Calculated properties

| Crystal | Symmetry | Case | Method | Azimuthally averaged tensile surface stress [N/m] |
|---|---|---|---|---|
| (104) MnFe3Si8 surface | P4/mmm | terminated by 4 Si over MnFe3 | r²SCAN | 0.1 |
| (011) Ni2RhS4 surface | Imma | terminated by a half-occupied layer of Ni2Rh over 4 S | r²SCAN | -0.2 |
| (110) MnNi4 surface | I4/m | terminated by a half-occupied layer of Mn over Ni | r²SCAN | 2.1 |
| (100) CaPd3P surface | Aea2 | terminated by a half-occupied layer of Ca over Pd | r²SCAN | 0.8 |
| (011) CsCN5 surface | P2_1/c | terminated by N over CsN | r²SCAN | 0.2 |
| (101) HfTe4 surface | P4/mcc | terminated by Te over Te and Hf | r2SCAN+rVV10 | 0.2 |
| (110) Eu3Al2As4 surface | C2/c | terminated by AlAs over Eu | r2SCAN+rVV10 | 0.8 |
| AlB2-type YB2 | P6/mmm | (10-11) surface, ending in B over Y | r²SCAN | 2.6 |
| (100) TiIrSi surface | Pnma | terminated by Ti over Ir | r²SCAN | -2.6 |
| SrCuAs | P63/mmc | (10-11) surface, ending in half a plane of Sr over Cu | r²SCAN | 0.0 |
| (106) Ti8PdZn3 surface | P4/mmm | terminated by Ti8PdZn3 over Ti8PdZn3 | r²SCAN | 1.8 |
| (001) Sc5BSe4 surface | I4/m | terminated by Sc5BSe4 over Sc5BSe4 | r²SCAN | 1.8 |
| (10-10) ordered Hf0.5Zr0.5N surface | P6_3/mmc | terminated by Zr (out of ZrN2) over 2 N (out of ZrN2) and 2 Hf | r²SCAN | 2.8 |
| (101) MnPdSb4 surface | P2/m | terminated by Sb over Sb and MnPd | r²SCAN | 0.5 |
| (20-1) Ba2PtZn2 surface | C2/m | terminated by Zn over Ba | r²SCAN | 0.5 |
| (001) La3Ni4Al2 surface | C2/m | terminated by La over Ni | r²SCAN | 1.0 |
| (105) La5Al4Br4 surface | I4/mcm | terminated by Br over Br (out of AlBr), La (out of La3Al2), La, AlBr, Br, La2Al2 (out of La3Al2), Br, La, AlBr, Al (out of AlBr), La and La3Al2 | r2SCAN+rVV10 | 0.6 |
| (100) TiSnS3 surface | Pnma | terminated by Sn over S, S, Ti and S | r2SCAN+rVV10 | 0.2 |
| (110) half-Heusler ScNiSb surface | F-43m | terminated by ScNiSb over ScNiSb | r²SCAN | 1.0 |
| (111) B2 ScCd surface | Pm-3m | terminated by a half-occupied layer of Cd over Sc | r²SCAN | 1.1 |
| (11-20) BaNbS3 surface | P6_3/mmc | terminated by a half-occupied layer of S over BaNbS | r²SCAN | -0.1 |
| (001) Tl2Cu2Hf3Se8 surface | C2/m | terminated by Se over Hf and Se | r2SCAN+rVV10 | 0.8 |
| (011) Hf2AlSi2 surface | Immm | terminated by a half-occupied layer of Al over HfSi | r²SCAN | 1.7 |
| (100) Pr2Ni2Cd surface | P4/mbm | terminated by a half-occupied layer of Cd over Ni | r²SCAN | 0.7 |
| (100) Ba2Sr3Sb4 surface | P2_1/c | terminated by Sb over Ba | r2SCAN+rVV10 | 0.2 |
| (10-1) Ca4Ir8As7 surface | P2_1/m | terminated by a half-occupied layer of As over Ir, Ir, Ca, Ir, As, 2 As and CaIr | r²SCAN | 0.7 |
| (001) K2NiF4-type Ba2RuO4 surface | I4/mmm | terminated by O over Ba | r²SCAN | 1.1 |
| (110) TiNbC2 surface | P4/mmm | terminated by TiNbC2 over TiNbC2 | r²SCAN | 3.7 |
| (100) BaSr2GaO4F surface | I4/mcm | terminated by Sr over 2 O | r²SCAN | 0.3 |
| Ba2CrO5 | C2/m | (20-1) surface, ending in 2 O over Cr | r²SCAN | 0.2 |
| (110) SrPb surface | Cmcm | terminated by Sr over Pb | r²SCAN | 0.1 |
| (0001) NiIr2F9 surface | P321 | terminated by a half-occupied layer of F over Ir, 3 F and Ni | r²SCAN | 0.5 |